Computed values

Q: What does r²SCAN+rVV10 give for the rock salt-type LiCl(110)–CoAl(110) interface?
A: The spacing is 2.45 Å.

Q: What does r²SCAN+rVV10 give for CuAu(101) on TiO2(110) (rutile structure)?
A: The spacing is 1.98 Å.

Task: estimate the r²SCAN+rVV10 result for the rutile-type SnO₂(100)–Ag(001) interface.
Answer: spacing 1.97 Å

Task: estimate the r²SCAN+rVV10 result for the rock salt-type NaCl(001)–Cu(001) interface.
Answer: spacing 2.87 Å

Task: estimate the r²SCAN+rVV10 result for the scheelite-type LiYF₄(112)–Ni(111) interface.
Answer: spacing 1.99 Å

Q: What does r²SCAN+rVV10 give for the HfO₂(1̄11) (baddeleyite type)–Pt(111) interface?
A: The spacing is 1.66 Å.

Q: What does r²SCAN+rVV10 give for the rutile-type MgF₂(110)–Cd(0001) interface?
A: The spacing is 2.51 Å.

Task: estimate the r²SCAN+rVV10 result for the K2NiF4-type Sr₂TiO₄(001)–Nb(110) interface.
Answer: spacing 2.39 Å

Task: estimate the r²SCAN+rVV10 result for the TiO₂(100) (rutile type)–Pt(001) interface.
Answer: spacing 1.53 Å

Task: estimate the r²SCAN+rVV10 result for the β-NaFeO2-type LiGaO₂(100)–Pt(111) interface.
Answer: spacing 2.11 Å

Q: What does r²SCAN+rVV10 give for the ZrO₂(101) (tetragonal zirconia type)–Sn(100) interface?
A: The spacing is 2.36 Å.

Task: estimate the r²SCAN+rVV10 result for NiAl(110) on Al2O3(100) (β-gallia structure).
Answer: spacing 2.41 Å

Q: What does r²SCAN+rVV10 give for the La-terminated X1 oxyorthosilicate-type La₂SiO₅(010)–Ru(0001) interface?
A: The spacing is 1.76 Å.

Q: What does r²SCAN+rVV10 give for the zircon-type HfSiO₄(100)–Pb(111) interface?
A: The spacing is 2.41 Å.

Task: estimate the r²SCAN+rVV10 result for the rutile-type ZnF₂(110)–Ni(111) interface.
Answer: spacing 1.91 Å

Task: estimate the r²SCAN+rVV10 result for the antifluorite-type Na₂O(111)–Cr(110) interface.
Answer: spacing 2.99 Å

Task: estimate the r²SCAN+rVV10 result for the fluorite-type BaF₂(110)–Zn(0001) interface.
Answer: spacing 2.68 Å

Q: What does r²SCAN+rVV10 give for the A-type sesquioxide-type La₂O₃(0001)–Pd(111) interface?
A: The spacing is 2.23 Å.

Q: What does r²SCAN+rVV10 give for the X1 oxyorthosilicate-type La₂SiO₅(100)–Cu(001) interface?
A: The spacing is 2.24 Å.

Task: estimate the r²SCAN+rVV10 result for the rhombohedral trifluoride-type AlF₃(011̄2)–V(110) interface.
Answer: spacing 1.42 Å

Q: What does r²SCAN+rVV10 give for Cu(001) on SrO-ended SrTiO3(001) (cubic perovskite structure)?
A: The spacing is 2.37 Å.

Q: What does r²SCAN+rVV10 give for the scheelite-type LiYF₄(112)–TiAl(101) interface?
A: The spacing is 1.84 Å.

Q: What does r²SCAN+rVV10 give for the Sr-terminated orthorhombic perovskite-type SrHfO₃(101)–NiAl(110) interface?
A: The spacing is 2.40 Å.

Q: What does r²SCAN+rVV10 give for Pt(001) on NaTaO3(120) (orthorhombic perovskite structure)?
A: The spacing is 1.92 Å.

Q: What does r²SCAN+rVV10 give for the rock salt-type KBr(110)–Bi(0001) interface?
A: The spacing is 3.34 Å.

Task: estimate the r²SCAN+rVV10 result for the HfO₂(210) (polar orthorhombic hafnia type)–V(110) interface.
Answer: spacing 1.38 Å

Task: estimate the r²SCAN+rVV10 result for Cr(110) on Al2O3(0001) (corundum structure).
Answer: spacing 2.06 Å

Task: estimate the r²SCAN+rVV10 result for Ga(010) on Ta2O5(100) (B-type pentoxide structure).
Answer: spacing 1.81 Å

Task: estimate the r²SCAN+rVV10 result for the spinel-type MgGa₂O₄(001)–W(110) interface.
Answer: spacing 2.01 Å

Q: What does r²SCAN+rVV10 give for the scheelite-type BaWO₄(001)–Cu(111) interface?
A: The spacing is 2.23 Å.

Q: What does r²SCAN+rVV10 give for the HfO₂(111) (baddeleyite type)–Ru(0001) interface?
A: The spacing is 1.75 Å.

Task: estimate the r²SCAN+rVV10 result for the In₂O₃(0001) (corundum type)–Cu(111) interface.
Answer: spacing 1.97 Å